Within r2SCAN+U, NaNi₂O₄ (No. 11) is found to have a formation energy per atom of -1.15 eV per atom.
Within r²SCAN, Co₂GaAl₄ (No. 63) is found to have a formation energy per atom of -0.37 eV per atom.
TiWP₂ (No. 187) was studied in GGA-PBE, where its formation energy per atom equals -0.83 eV per atom.
MnCoP (No. 216) was studied in GGA-PBE, where its formation energy per atom equals -0.34 eV per atom.